Formula; Space group; System; Theory; Remark; Result
RbWCl6; R-3m; Mn substituting for W, 1 in 4; HSE06 hybrid DFT; doubtful: the cells may be in different spin or electronic states, so their differences needn't come from the stated change; N(E) within ~0.4 eV of EF 0.116 states/eV per atom
monoclinic Nb6C5; C2/m; Ag incorporated on the Nb sublattice (Ag_Nb) (site 2 of 2), 1/18 substitution; HSE12s; -; N(E) within ~0.4 eV of EF 0.254 states/eV per atom
NiAgAl3; P3m1; -; DFT (PBEsol); -; N(E) within ~0.4 eV of EF 0.222 states/eV per atom
Mg2AuGa2; C2/m; -; HSEsol; -; N(E) within ~0.4 eV of EF 0.264 states/eV per atom
NbZrTi2As2; Cmcm; -; HSE06 hybrid DFT; -; "N(E) within ~0.4 eV of EF 0.467 states/eV per atom; highest zone-center phonon frequency of the computed cell 379.4 cm-1"
TiCr; P63/mmc; vanadium incorporated on the Cr sublattice, 1/18 substitution; r2SCAN meta-GGA; -; N(E) within ~0.4 eV of EF 1.327 states/eV per atom
ordered Cs0.5K0.5PbBi; Cm; -; HSEsol; -; N(E) within ~0.4 eV of EF 0.086 states/eV per atom
Sc6ZnSe5; C2/m; neutral Se vacancy (V_Se) (site 1 of 3), supercell size: 36 atoms; DFT (PBEsol); -; N(E) within ~0.4 eV of EF 0.481 states/eV per atom